Formula  Case  Theory  Remark  Result
noncrystalline SiO2 surface with 4.1 OH per 100 Å²  etch step (*O)SiF3 + PF5(g) → *OPF4 + SiF4(g) (PF5 breaking the last Si-O back bond; once the site has reacted with 2 HF), Si site with initial Si-F bond lengths of 1.56, 1.57 and 1.57 Å and Si-O of 1.60 Å, cleavage of the 1.60 Å bond, 1.45 nm² surface cell  r2SCAN+rVV10  one patch of a glass that a learned potential made; one site of one small amorphous model; the surface is metastable, as it has a lower form  HOMO level of the slab before the etch step (E_vac = 0) -8.19 eV; vacuum-referenced lowest unoccupied eigenvalue of the slab prior to the step -1.76 eV; change in surface-normal dipole per cell at the TS vs. the pre-reaction surface (outward positive) -0.14 e Å
Si(111) with top-site H termination (one H per top Si atom) and 0.9 Cl per nm² substituted for H  cell area 1.15 nm²  r2SCAN+rVV10  this method missed its lab check on level shifts  E_VBM − E_vac of the slab -5.13 eV; CBM of the slab vs. vacuum -3.84 eV